compound, space group, system, functional, remark, defect formation energy [eV]
CuO, "P42/mmc, #131", "neutral Li(i) center, 32-atom cell, Cu-rich", vdW-DF-C09, doubtful: it includes the strain energy of another functional's geometry, -0.7
Si3C, "Imm2, #44", "neutral H(i) center, 40-atom cell, Si-rich", rev-vdW-DF2, doubtful: it includes the strain energy of another functional's geometry, 0.7
ordered Ga0.75Al0.25P0.75As0.25, "R3m, #160", "neutral V(As) center, 32-atom cell, from the pure elements", SevenNet-l3i5 (machine-learned potential), -, 2.8
ordered Ge0.125Si0.875, "Amm2, #38", "neutral H(i) center, 32-atom cell, Si-rich", PBE, doubtful: it includes the strain energy of another functional's geometry, 1.5
cubic Laves phase SrPd2, Fd-3m, "neutral Sr vacancy, 24-atom cell, Pd-rich", PET-MAD-S 1.6 (machine-learned potential), -, -0.1
AlSb, "P3m1, #156", "neutral Al(Sb) center, under +0.8% of biaxial strain in the (0001) plane, 36-atom cell, Al-rich", PBEsol, doubtful, 2.2
chalcopyrite AgInSe2, -, "neutral In(Ag) center, 32-atom cell, from the pure elements", PET-OMAD-S+D3(BJ) (machine-learned potential), -, 0.4
WMoS2Se2, P-6m2, "neutral S vacancy, 24-atom cell, from the pure elements", PET-OMAD-S (machine-learned potential), doubtful: it includes the strain energy of another functional's geometry, 3.4
NaAg2, Fd-3m, "neutral Ag vacancy, 24-atom cell, Ag-rich", PBE+D3(BJ), doubtful: it includes the strain energy of another functional's geometry, 1.0
FePd, "R-3m, #166", "neutral Fe(Pd) center, 32-atom cell, Fe-rich", PBEsol, -, 0.3
CoNi2Al3, "P-3m1, #164", "neutral V(Ni) center, 36-atom cell, from the pure elements", PBEsol, -, 1.1
Ge6S2SeTe3, "P1, #1", "neutral V(Ge) center (site 5 of 6), 24-atom cell, from the pure elements", AM05, doubtful: it includes the strain energy of another functional's geometry, 0.5
Sn3STe2, "P-3m1, #164", "neutral V(Te) center, 24-atom cell, from the pure elements", PET-OMat-S (machine-learned potential), -, 1.6
D019 YAl3, P63/mmc, "neutral Y vacancy, 24-atom cell, Y-rich", PET-OMAD-S (machine-learned potential), -, 3.1
NiMoP2, "P63/mmc, #194", "neutral Ni(i) center, 32-atom cell, from the pure elements", PET-OMat-S (machine-learned potential), -, 0.8
SnSi2Ge3, "I-4m2, #119", "neutral V(Sn) center, 30-atom cell, from the pure elements", r2SCAN, doubtful: it includes the strain energy of another functional's geometry, 1.8